Simulation summary

a-InGaZnO$_4$ cooled at a rate of 3 × 10¹² K/s, Ga atom (bonded to 4 O; 3.22 Å from the defect) at interstitial H (charge +1; as a hydroxyl; nearest metals Zn at 2.5 Å, In at 2.6 Å, Ga at 2.9 Å, Zn at 2.9 Å and Zn at 3.1 Å) by r2SCAN meta-GGA (remark: not checked against measurements; a learned potential made the glass; includes a lasting rearrangement of the glass; without the cell's charged background, about 0.2 eV higher per unit of positive charge; with the core hole its sign may differ) => initial-state Ga 1s binding-energy shift (relative to its element's mean in the defect-free film) 0.04 eV, initial-state Ga 1s binding-energy shift (relative to the same atom without the defect) 0.03 eV